According to vdW-DF-cx, rock-salt HfN (Fm-3m) has a density of states within about 0.4 eV of the Fermi level of 0.291 states/eV per atom and a highest zone-centre vibration of the computed cell of 512.7 cm⁻¹.